r2SCAN meta-GGA predicts that orthorhombic Pd-Pt-Ag compound PdPt6Ag in Amm2 has a ΔEf of 0.03 eV per atom.

r2SCAN meta-GGA gives κ-Zr9Mo4O3 a ΔEf of -1.18 eV per atom.

r2SCAN meta-GGA predicts that cubic Zr-Cu-Cd compound ZrCu2Cd in Fm-3m has a ΔEf of -0.17 eV per atom.

r2SCAN meta-GGA gives tetragonal Mo-Ni-Pt compound MoNiPt2 in I4/mmm a ΔEf of -0.26 eV per atom.

r2SCAN meta-GGA predicts that AlTiTaO6 in P-31c has a ΔEf of -3.20 eV per atom.

r2SCAN+rVV10 predicts that orthorhombic Fr2Li2HfPo4 in C222 has a ΔEf of -0.97 eV per atom.

r2SCAN meta-GGA predicts that orthorhombic Zr-Pd-Zn-In compound Zr3Pd3ZnIn2 in Amm2 has a ΔEf of -0.66 eV per atom.

r2SCAN meta-GGA gives monoclinic Ca-Pd-Al compound Ca4Pd2Al3 in C2/m a ΔEf of -0.53 eV per atom.

r2SCAN meta-GGA gives orthorhombic Mn-Fe compound MnFe2 in Cmcm a ΔEf of 0.10 eV per atom.

r2SCAN+rVV10 gives trigonal NaBaTbBr6 (sodium barium terbium bromide) in P-31c a ΔEf of -2.16 eV per atom.

r2SCAN+rVV10 predicts that Cs2Gd6N2Te7 in C2/m has a ΔEf of -1.73 eV per atom.

r2SCAN meta-GGA predicts that orthorhombic SrPtGa2Si (strontium platinum gallium silicide) in Imm2 has a ΔEf of -0.66 eV per atom.

r2SCAN meta-GGA gives orthorhombic Sr-Zn compound SrZn3 in Pmmn a ΔEf of -0.24 eV per atom.

r2SCAN meta-GGA predicts that orthorhombic Ba-Sr compound BaSr2 in Cmcm has a ΔEf of -0.05 eV per atom.

r2SCAN+rVV10 predicts that triclinic C16H16O3 in P-1 has a ΔEf of -0.02 eV per atom.

r2SCAN meta-GGA gives tetragonal HfZr2NbN (hafnium zirconium niobium nitride) in P4/mmm a ΔEf of -0.76 eV per atom.